| formula | space group | method | density of states within about 0.2 eV of the Fermi level [states/eV per atom] |
|---|---|---|---|
| ZrRuAl | P-62m, hexagonal | SCAN+rVV10 | 0.684 |